First-principles data

With r2SCAN, we obtain for Ti_In + H near the a-Al2O3/bixbyite-In2O3(001) interface (located in bixbyite-type In2O3 at a distance of 3.7 Å from interface 1) (remark: one site in one model; shallow levels aren't counted) a charge state q of lowest formation energy for E_F from VBM to CBM of bixbyite In2O3 of 2 e.